1. Fe3Ni (#123): DFT (r2SCAN) maximum local magnetic moment 2.90 μ_B, μ0M 2.28 T, magnitude of the spin polarization at the Fermi level 57 %, ferromagnetic stabilization energy relative to the lowest competing magnetic order 69 meV per magnetic atom